Computed values

crystal & symmetry & system & method & remark & result \\
\hline
V7Mo2 & C2/m & (100) surface, 9.0 Å film & PBEsol & - & density of states within about 0.2 eV of the Fermi level 1.204 states/eV per atom \\
Rh2O3(II)-type gallium sesquioxide(010) slab & - & thickness t = 7.5 Å & LDA & doubtful: it includes the strain energy of another functional's geometry & surface energy 1.85 J/m2 \\
Ge2 La1 Pt1(001) slab & Cmcm & thickness t = 11.0 Å & rev-vdW-DF2 & doubtful: it includes the strain energy of another functional's geometry & surface energy 1.10 J/m2 \\
Mg1 O6 W1 Zn2 & R3 & Cu_Zn center (3-fold site), sublattice concentration 1/8 & PBEsol+SOC & - & net spin moment of the cell 1.002 μB; largest spin moment on one atom 0.589 μB; largest orbital moment on one atom, in size 0.326 μB \\
AuCu4In & F-43m & Cd substituting for In, 1 in 4 & AM05 & - & density of states within about 0.4 eV of the Fermi level 0.338 states/eV per atom \\
LaNiCuSi2 & I-4m2 & (100) surface, 4.1 Å film & HISS & doubtful & density of states within about 0.2 eV of the Fermi level 0.469 states/eV per atom \\
SrPd2ZnGa & I-4m2 & neutral O interstitial, 25-atom cell & LDA & - & density of states within about 0.4 eV of the Fermi level 0.396 states/eV per atom \\
Ga5 In1 S4 Se2 & Cm & two-dimensional structure, number of layers: 2 & rVV10 & doubtful & electron affinity 4.95 eV \\
potassium metaniobate (KNbO3) & Amm2 & Ba_K center, sublattice concentration 1/6 & r2SCAN & - & substitution energy -2.13 eV \\
In1 Pd5 & R32 & Vac_Pd⁰ center (next to 3 In and 9 Pd), 24-atom supercell & r2SCAN & - & density of states within about 0.4 eV of the Fermi level 0.842 states/eV per atom \\
Rh7Co2 & P-31m & (0001) surface, 12.8 Å film & HSE06 & not the ground state; doubtful: it includes the strain energy of another functional's geometry & surface energy 1.44 J/m2 \\
Bi2 Rh2 Sr1(010) slab & P21/m & thickness t = 9.5 Å & rev-vdW-DF2 & - & density of states within about 0.2 eV of the Fermi level 0.756 states/eV per atom \\
tetragonal germanium disulphide & I-42d & Xe_i⁰ center, 30-site supercell, μ_Ge at the Ge-rich limit & HSE06 & doubtful: it includes the strain energy of another functional's geometry & formation energy 3.85 eV \\
Cs5 F4 H1(110) slab & I4/m & thickness t = 20.1 Å & r²SCAN+D3(BJ)-ATM+SOC & - & ionization energy 3.12 eV \\
PdNi6 & R-3m & (11-20) surface, 3.8 Å film & PBEsol & - & work function 4.65 eV \\
Zn8S5Te3 & Cm & neutral Te-on-S antisite (site 2 of 5), 32-atom cell, from the pure elements & HSE06 & - & formation energy 0.96 eV \\
niobium(IV) oxide (NbO2) & P21/c & (001) facet, thickness t = 5.1 Å & LDA & doubtful: it includes the strain energy of another functional's geometry & surface energy 1.19 J/m2 \\
Fe5Si & P-3m1 & Al substituting for Si, 1 in 6 & PBEsol & doubtful: the average over energy may be far from the value at the Fermi level itself, and can even change the other way & density of states within about 0.4 eV of the Fermi level 0.890 states/eV per atom; spin polarisation near the Fermi level 1.28 % \\
Pb7 S6 Se2 Sn1 & P2/m & Vac_Pb⁰ center (site 5 of 5), 32-atom supercell & HSE06 & - & theoretical gap between filled and empty levels 0.000 eV \\
As1 Ga1 S2 Y4 & P2/m & O_S center (site 2 of 2), sublattice concentration 1/8 & r²SCAN+D3(BJ)-ATM & - & density of states within about 0.4 eV of the Fermi level 0.295 states/eV per atom \\
Bi1 In1 O2(10-10) slab & P63/mmc & thickness t = 14.5 Å & r²SCAN+D3(BJ) & - & theoretical band gap 0.00 eV \\
RbNa2Au3BiSb & R3m & - & r2SCAN & - & hole mass (harmonic mean over directions) 0.125 m_e; energy of mixing from RbNa2Au3Bi2 and RbNa2Au3Sb2 in the R-3m structure 0.955 meV/atom \\
Sb2OS2 & Cmc21 & (100) surface, 5.8 Å film & rVV10 & doubtful: the cells may differ in a second way, such as a distortion that only some of them made, so their differences needn't come from the stated change & electron affinity 4.46 eV \\
Mg14 Sc1 Y1 & P4/mmm & O_i⁰ center, 64-atom supercell, elemental reference states & LDA & doubtful: it includes the strain energy of another functional's geometry & formation energy -4.67 eV \\